Computed values

formula	functional	remark	d-band centre of top-layer W relative to the Fermi level [eV]
2 ML of pseudomorphic W on Ru(0001)	r2SCAN+rVV10	the added element's arrangement is assumed	0.14